First-principles data

L10 NiPd (space group P4/mmm) (P4/mmm ordered phase, 67% dissimilar pairs) was studied in MEAM (force field), where its volume equals 13.1 Å^3/atom.